Relaxed structures from a DFT study of the reaction Ta-O-H* + SiCl4 → Ta-O-SiCl3* + HCl (next cycle's ligand exchange; following O-H* + TaCl5 → O-TaCl4* + HCl and then O-TaCl4* + H2O → O-TaCl3(OH)* + HCl and then O-TaCl3(OH)* + H2O → O-TaCl2(OH)2* + HCl and then O-TaCl2(OH)2* + H2O → O-TaCl(OH)3* + HCl and then O-TaCl(OH)3* + H2O → O-Ta(OH)4* + HCl; the grafted Ta is bonded to one O and one OH of the surface) on α-cristobalite SiO2(101) with 4.9 single silanols per nm²

They can include metastable forms, forms that only their symmetry keeps from distorting, and reference structures, such as a clean host or a free molecule. Many lattices were held, and may come from another functional. Learned potentials proposed many of the starting structures, and made any amorphous part.

A slab (3 Cl, 18 H, 68 O, 33 Si and 1 Ta atoms), relaxed in r2SCAN+rVV10 with the first 40 atoms held:
123
Lattice="12.8567 0 0 -2.0524 12.6918 0 0 0 27.5" pbc="T T F"
H 7.08 2.814 6
H 3.353 5.987 6
H -0.375 9.16 6
H 8.755 12.333 6
H 1.73 0.184 6.474
H 10.859 3.357 6.474
H 7.132 6.53 6.474
H 3.405 9.703 6.474
O 5.86 1.102 7.332
O 2.133 4.275 7.332
O 11.262 7.448 7.332
O 7.535 10.621 7.332
Si 6.589 2.542 7.355
Si 2.862 5.715 7.355
Si -0.866 8.888 7.355
Si 8.264 12.061 7.355
Si 2.254 0.294 7.843
O 9.266 0.518 7.774
Si 11.383 3.467 7.843
O 5.539 3.691 7.774
Si 7.656 6.64 7.843
O 1.812 6.864 7.774
Si 3.929 9.813 7.843
O 10.942 10.037 7.774
O 0 2.816 7.898
O 9.129 5.989 7.898
O 5.402 9.162 7.898
O 1.675 12.335 7.898
Si 5.232 0.017 8.345
O 2.383 1.84 8.29
Si 1.505 3.19 8.345
O 11.512 5.013 8.29
Si 10.634 6.363 8.345
O 7.785 8.186 8.29
Si 6.907 9.536 8.345
O 4.058 11.358 8.29
O 7.806 2.577 8.414
O 4.078 5.75 8.414
O 0.351 8.923 8.414
O 9.48 12.096 8.414
Si 1.65 8.067 8.842
Si 9.103 1.717 8.862
O 10.408 2.671 8.869
Si 5.376 4.895 8.853
O 6.683 5.846 8.867
O 2.956 9.019 8.868
Si 10.783 11.237 8.856
O -0.774 12.197 8.865
O 5.232 0.673 9.818
O 1.504 3.83 9.824
O 10.666 6.975 9.837
O 6.972 10.186 9.819
O 1.433 7.474 10.324
O 8.9 1.151 10.37
O 5.151 4.358 10.36
O 10.628 10.647 10.356
O 5.577 8.455 11.197
Si 4.58 0.432 11.271
O 0.079 2.162 11.271
Si 0.85 3.589 11.278
O 9.231 5.32 11.306
Si 10.032 6.731 11.297
Si 6.323 9.89 11.255
O 1.751 11.703 11.254
O -0.172 4.789 11.627
O 9.016 7.949 11.619
O 5.254 11.056 11.591
O 3.59 1.638 11.656
Si 1.96 7.684 11.835
Si 9.385 1.317 11.912
Si 5.662 4.529 11.887
Si -1.741 10.861 11.89
O 7.128 3.883 12.043
O 3.438 7.047 12
O 10.864 0.716 12.118
O 2.113 9.248 12.204
O -0.268 10.257 12.165
O 5.793 0.417 12.346
O 5.803 6.084 12.335
Si 4.961 7.46 12.316
O -1.654 12.429 12.255
Si 12.408 1.107 12.391
O 9.457 2.867 12.356
O 2.03 3.625 12.377
Si 8.655 4.268 12.404
O 11.186 6.754 12.425
O 7.464 9.921 12.399
Si 1.289 10.628 12.383
Si 5.012 12.204 12.698
Si 3.339 2.778 12.793
Si -0.327 5.916 12.792
O 0.938 6.923 12.815
Si 8.803 9.075 12.763
O 10.071 10.069 12.842
O 8.36 0.46 12.855
O 4.629 3.759 12.858
O 5.133 8.301 13.718
O 1.657 11.255 13.827
O 12.563 1.745 13.874
O 8.853 4.865 13.9
H 8.769 5.814 14.049
H 4.888 10.43 14.063
O 4.605 11.365 14.091
H 0.604 1.911 14.195
O 2.982 2.141 14.23
O 8.576 8.334 14.198
O -0.414 5.268 14.267
H 11.78 4.588 14.424
H 4.524 8.054 14.43
H 7.673 8.374 14.53
H 3.694 1.63 14.674
O 5.015 0.682 15.225
Cl 2.987 6.508 15.524
O 2.989 9.472 15.455
Ta 2.68 11.467 15.47
H 5.696 1.169 15.699
Cl 0.224 8.31 15.819
Si 2.22 8.281 16.188
H 0.254 11.281 16.205
O 1.136 11.473 16.541
O 3.92 11.52 16.923
H 4.315 10.824 17.451
Cl 2.513 8.367 18.2
